TiNbVAl in F-43m; DFT (r2SCAN) (remark: may be wrong, to judge by measurements); Curie transition temperature 2240 K; T_ord (mean field) 2640 K; Curie–Weiss θ 2640 K; spin wave (SW) bandwidth WSW 828 meV
CaHf(PO4)2 in C2/m; DFT (r2SCAN); E_form -3.05 eV per atom
CsLiBaI4 in P21/m; r2SCAN+rVV10; occupation n_5p per Cs atom 6.0; Cs 5p-band center vs. VBM (occupied states) -7.43 eV; occupation n_5p per Ba atom 6.0; Ba 5p-band center vs. VBM (occupied states) -12.42 eV; occupation n_5p per I atom 5.7; I 5p-band center vs. VBM (occupied states) -1.23 eV
SrMo6Se4S4 in P1; DFT (r2SCAN); elastic stiffness constant C45 11.5 GPa; elastic stiffness constant C46 -8.8 GPa; elastic stiffness constant C56 -7.3 GPa
Zr3Ni2PtZn3 in P-62m; DFT (r2SCAN); DOS at EF 0.62 per eV per atom
MgIrSn in F-43m, 119Sn Mössbauer parameters; DFT (r2SCAN); Sn Mössbauer isomer shift with respect to CaSnO3 or SnO2 1.62 mm/s; QS(Sn) 0.00 mm/s
HfCu2P2 in P-3m1; DFT (r2SCAN); reflectance at a wavelength of 450 nm 45 %; reflectance at a wavelength of 550 nm 43 %; reflectance at a wavelength of 633 nm 42 %; reflectance at a wavelength of 650 nm 42 %
Ca3(BO3)2 in Pnnm; r2SCAN with spin–orbit coupling; SOC-induced valence-band spin splitting 0.00 meV; VB spin-splitting coefficient α 0.00 eV Å; spin splitting ΔCB 0.00 meV; conduction band spin splitting parameter αc 0.00 eV Å